First-principles data

* MgTi5Ni6 in C2/m, neutral Mg-on-Ti antisite (site 3 of 3), 24-atom cell, from the pure elements: GGA-PBEsol formation enthalpy -0.08 eV
* Cu₂S₄SiSr(100) in I4̄2m, no. 121, thickness t = 9.2 Å: r²SCAN valence band maximum below the vacuum level 5.02 eV
* Al₃Au₂Y in P6/mmm, no. 191, neutral aluminum vacancy, pure-element reservoirs, 54-atom supercell: r²SCAN+SOC (remark: doubtful) formation enthalpy 0.86 eV
* Ag2Te2Se in C2/m, (100) surface, 10.4 Å film: PET-OMat-S (machine-learned potential) E_surf 0.29 J/m²
* Co₉Nb₂Ta(0001) in R3̄m, no. 166, thickness t = 12.3 Å: SOGGA total magnetic moment per atom 0.48 μB per atom
* Mo₅Nb₄Ti(101) in P4/mmm, no. 123, thickness t = 12.5 Å: BEEF-vdW average DOS within approximately ±0.2 eV of the Fermi level 0.912 states/eV per atom
* ordered Ta₀.₅Nb₀.₅W(110) in P4/mmm, no. 123, thickness t = 6.8 Å: GGA-PBEsol average DOS within approximately ±0.2 eV of the Fermi level 0.942 states/eV per atom
* C₂Hf₂NTa in P3m1, no. 156: r²SCAN length of lattice vector a 3.222 Å, c lattice constant 7.862 Å, density 13.53 g/cc, average distance from each atom to its closest neighbor 2.243 Å, minimum nearest-neighbour distance 2.197 Å
* Mo₂Ta₂W₃ in C2/m, no. 12, scandium dopant on a tantalum site, 12.5% Sc substitution: GGA-PBEsol average DOS within approximately ±0.4 eV of the Fermi level 0.505 states/eV per atom
* Pt₂Se₈SnTi in C2/m, no. 12, neutral selenium vacancy (site 4 of 4), pure-element reservoirs, 24-atom supercell: PET-OMat-S (machine-learned potential) (remark: doubtful: it includes the strain energy of another functional's geometry) formation enthalpy 0.84 eV
* AgAlLa₄Zn₂ in C2/m, no. 12: r²SCAN average DOS within approximately ±0.4 eV of the Fermi level 0.889 states/eV per atom
* Hf4ZrC5 in I4/mmm, neutral Hf vacancy (site 2 of 2), 50-atom cell: GGA-PBEsol average DOS within approximately ±0.4 eV of the Fermi level 0.229 states/eV per atom
* CoFe₃Ge₆Mn₆ in P312, no. 149: GGA-PBEsol average DOS within approximately ±0.4 eV of the Fermi level 0.845 states/eV per atom, spin polarisation in the vicinity of the Fermi level -46.09 %, highest spin moment of any atom 2.861 Bohr magnetons, ΔH_mix relative to Mn₃Fe₂Ge₃ (P63/mcm) and Mn₃Co₂Ge₃ (P63/mcm) 9.051 meV per atom
* Fe₃Ni₇(110) in C2/m, no. 12, thickness t = 13.4 Å: r²SCAN computed energy gap 0.00 eV
* Cs2InF5 in P4/mmm, neutral F vacancy (5-fold site), 32-atom cell: GGA-PBEsol total spin moment per cell 1 Bohr magnetons, highest spin moment of any atom 0.138 Bohr magnetons
* AuBi₂Mg₆ in P6̄2m, no. 189, neutral gold-on-bismuth antisite, supercell of 27 atoms: r²SCAN mean outward displacement of first-shell atoms from the defect site -0.188 Å, maximum host-atom displacement Δr_max 0.253 Å
* Y5Si3 in P63/mcm, Pb substituting for Y (8-fold site), 1 in 30: r²SCAN average DOS within approximately ±0.4 eV of the Fermi level 0.567 states/eV per atom
* RuTi₃(110) in Fm3̄m, no. 225, thickness t = 4.4 Å: BEEF-vdW (remark: doubtful) E_surf 1.92 J/m²
* TiRuO4 in P21/c: MACE-MPA-0 (machine-learned potential) (remark: without LO-TO splitting) top zone-centre optical mode 685 cm^-1
* FeO₆Pb₂Ta(100) in I4/m, no. 87, thickness t = 5.6 Å: rMS-RPBEl (remark: not the ground state) valence band maximum below the vacuum level 3.93 eV
* monoclinic O₂Zr: WC computed largest Eg near the Fermi energy 3.661 eV, computed HOMO-LUMO gap 3.661 eV; vs lab value: band gap 5.83 eV (monoclinic, direct)
* BW₂ in I4/mcm, no. 140: BEEF-vdW average DOS within approximately ±0.4 eV of the Fermi level 0.541 states/eV per atom
* ordered Mg₀.₇₅Zn₀.₂₅Te in Cm, no. 8: GGA-PBEsol volume per atom 32.0 Å³ per atom
* In₅Sc₄Ti in P4/mmm, no. 123: HSE06 average DOS within approximately ±0.2 eV of the Fermi level 0.425 states/eV per atom, spin polarisation in the vicinity of the Fermi level 38.52 %, highest spin moment of any atom 1.247 Bohr magnetons
* GaPtSc(010) in Pnma, no. 62, thickness t = 8.7 Å: r²SCAN+SOC (remark: doubtful: it includes the strain energy of another functional's geometry) E_surf 1.67 J/m²
* A15 AuTi₃, tantalum dopant on a gold site, 1 in every 8 substituted: r²SCAN+SOC (remark: doubtful: it includes the strain energy of another functional's geometry) substitution energy E_sub 2.36 eV
* Ag₃Au₃Mg₂(100) in Immm, no. 71, thickness t = 9.6 Å: HSE06 (remark: doubtful) WF 4.18 eV
* Pb6Se2SBr6 in C2/m: rev-vdW-DF2 directional harmonic mean hole mass ⟨1/mh*⟩⁻¹ 0.528 m₀
* Al₅CoMn₄(110) in P4/mmm, no. 123, thickness t = 5.8 Å: HSE06 average DOS within approximately ±0.2 eV of the Fermi level 0.269 states/eV per atom, spin polarisation in the vicinity of the Fermi level -12.83 %, highest spin moment of any atom 4.142 Bohr magnetons
* CCo₄Fe₂Ge₂, film with its surfaces parallel to the (101) planes, roughly 12 Å in thickness, corresponding to a {111} face of the cubic parent: GGA-PBEsol (remark: doubtful) average DOS within approximately ±0.2 eV of the Fermi level 0.940 states/eV per atom, spin polarisation in the vicinity of the Fermi level -16.73 %, highest spin moment of any atom 2.051 Bohr magnetons
* As₂GaPd₇ in I4/mmm, no. 139: TM (remark: doubtful: it includes the strain energy of another functional's geometry) enthalpy of formation -0.43 eV atom⁻¹
* Fe₂GeMn₄Si in P4̄m2, no. 115, neutral silicon-on-manganese antisite (site 3 of 3), pure-element reservoirs, 32-atom supercell: GGA-PBEsol (remark: doubtful) formation enthalpy 1.51 eV